{"compound": "HfTiNi2", "space_group": "P21/m", "method": "r2SCAN", "real part of the dielectric constant at a wavelength of 633 nm": 1.1, "absorptive part ε2 of the complex permittivity for 633 nm light": 21}
{"compound": "BiIn3Te2", "space_group": "I4/mmm", "method": "r2SCAN+rVV10", "real part of the dielectric constant at a wavelength of 633 nm": -5.4, "absorptive part ε2 of the complex permittivity for 633 nm light": 25}